DFT results

DFT-HSE06 predicts that ruthenium at the lutetium position in fergusonite lutetium orthotantalate (No. 15) (1 in 4) has a lattice constant a of 6.881 Å, a lattice constant b of 10.87 Å, a lattice constant c of 4.959 Å, a mean distance from the doped site to its 8 nearest neighbours of 2.334 Å and a change in volume per atom of -1.710 %. DFT-r2SCAN gives Al2AgCo (100) (No. 119) (11.0 Å film) a work function of 4.05 eV. BLYP predicts that SnNiSb2 (No. 156) has a formation energy of 0.15 eV/atom. HSEsol gives Mo6W3NbTa2 (No. 71) a computed band gap of 0.00 eV. MACE-MPA-0 (machine-learned potential) predicts that IrNiCu2Ag3 (Cm) has a volume of 14.7 Å³/atom. SG4 predicts that Ir4RuW5 (101) (No. 123) (10.9 Å film) has a work function of 4.47 eV. r²SCAN+rVV10 gives a sheet of yttrium triiodide (YI3) (No. 148) (1 layer) an ionization energy of 6.90 eV. mTASK predicts that palladium at the yttrium position in β-YPS (No. 12) (1 in 6) has a computed widest gap near the Fermi level of 4.501 eV and a computed gap between filled and empty levels of 1.080 eV. r²SCAN+SOC predicts that hafnium at the niobium position in a sheet of triniobium octabromide (Nb3Br8) (1 in 9) (remark: doubtful) has a work function of 4.50 eV. DFT-r2SCAN gives NbTl2RbSe4 (No. 121) a computed band gap of 2.26 eV. DFT-HSE06 predicts that BiSb2As5Te6 (Pm) has a computed band gap of 0.00 eV. HSEsol gives MoZnN2 (11-20) (No. 186) (4.3 Å film) an electron affinity of 4.54 eV.